Computed values

We ran GGA-PBEsol on a (10-10) slab of strontium nickelate (space group P6_3mc) (13.9 Å film) and found that its ionization energy is 4.14 eV. We ran LDA on the (010) surface of RbLiO (space group Pnma) (8.7 Å film) and found that its ionization energy is 3.04 eV. We ran N12 on the (111) surface of CdO (space group Pm-3n) (5.4 Å film) and found that its ionization energy is 5.58 eV. We ran r²SCAN on a (10-11) slab of diyttrium triselenide (space group R-3c) (11.7 Å film) and found that its ionization energy is 5.70 eV. When a two-dimensional (2D) nanosheet of CrSeI (space group Pmmn) (2 layers) is calculated with HSE, the ionization energy is 6.04 eV. We ran GGA-PBEsol on a (100) slab of perovskite calcium hafnium sulfide (3.5 Å film) and found that its ionization energy is 5.21 eV. We ran GGA-PBEsol on the (010) surface of BaCaCdAsBi (space group Cmc21) (9.3 Å film) and found that its ionization energy is 1.89 eV. When a two-dimensional (2D) nanosheet of PdTeI2 (space group P2_1/m) (1 layer) is calculated with HSE06+D3(BJ), the ionization energy is 6.17 eV. We ran HISS+SOC on a (010) slab of Cd2STe (space group Pmc2_1) (15.0 Å film) and found that its ionization energy is 5.86 eV. When a two-dimensional (2D) nanosheet of HgGaTeI (space group P3m1) (2 layers) is calculated with mBEEF (remark: doubtful), the ionization energy is 5.15 eV. When a (010) slab of SrMgZn2F8 (space group Cmmm) (7.0 Å film) is calculated with HSE, the ionization energy is 9.54 eV. When a (010) film of BeZnS2 (about 7 Å thick ({110} on the underlying cubic axes), with Se for the outermost S) is calculated with HSE, the ionization energy is 6.62 eV. When a (110) slab of β-cristobalite-type germanium(IV) oxide (space group I-42d) (7.2 Å film) is calculated with PBE0@PBE, the ionization energy is 9.87 eV. We ran r2SCAN+rVV10 on a two-dimensional (2D) nanosheet of NbSe2I2 (space group C2/m) (2 layers) and found that its ionization energy is 5.39 eV. When a (001) slab of scheelite-type RbO4I (12.9 Å film) is calculated with GGA-PBEsol, the ionization energy is 7.58 eV. When a two-dimensional (2D) nanosheet of CdSnSeTe (space group R3m) (1 layer) is calculated with rev-vdW-DF2 (remark: doubtful), the ionization energy is 4.93 eV. When a (10-10) slab of NiPbF6 (space group R-3) (4.5 Å film) is calculated with r²SCAN, the ionization energy is 7.97 eV. When a two-dimensional (2D) nanosheet of Ta2W2O11 (space group R-3m) (2 layers) is calculated with TM, the ionization energy is 8.89 eV. We ran r²SCAN on the (100) surface of YBO2Se (space group Cmc21) (5.6 Å film) and found that its ionization energy is 5.33 eV. When the (010) surface of K2Ti2O5 (space group C2/m) (3.8 Å film) is calculated with r²SCAN, the ionization energy is 4.90 eV. We ran GGA-PBEsol on a (010) slab of barium metatantalate (space group C2/m) (7.8 Å film) and found that its ionization energy is 6.25 eV. We ran HSE on the (11-20) surface of Li2MgZnN2 (space group R3m) (6.9 Å film) and found that its ionization energy is 3.80 eV. We ran HISS on a two-dimensional (2D) nanosheet of InSbTe3 (space group Pnma) (2 layers) and found that its ionization energy is 5.47 eV. We ran HSE on a (001) slab of thallium nickelate (space group Pnma) (5.2 Å film) and found that its ionization energy is 7.08 eV. We ran HISS on a (010) slab of SrYCuS3 (space group P2_1/m) (5.8 Å film) and found that its ionization energy is 5.44 eV. We ran vdW-DF2 on a (11-20) slab of 2H-barium nickel trioxide (space group P6_3/mmc) (11.2 Å film) and found that its ionization energy is 5.21 eV. When the (11-20) surface of SrPbSe2 (space group R-3m) (6.5 Å film) is calculated with r²SCAN, the ionization energy is 3.97 eV. We ran GGA-PBEsol on a (100) slab of BaAg2SnS2Se2 (space group C2) (12.3 Å film) and found that its ionization energy is 4.72 eV. When a (001) slab of Ca2RhF8 (space group C2/m) (8.5 Å film) is calculated with GGA-PBEsol, the ionization energy is 6.08 eV. We ran LDA on a two-dimensional (2D) nanosheet of titanium(II) chloride (space group C2/m) (1 layer) and found that its ionization energy is 4.84 eV. We ran r2SCAN+rVV10 on a (110) slab of ZrPbO4 (space group I4_1/a) (3.7 Å film) and found that its ionization energy is 6.86 eV. We ran TASK on a (100) slab of IrSiTe (space group P2_1/c) (17.3 Å film) and found that its ionization energy is 5.11 eV.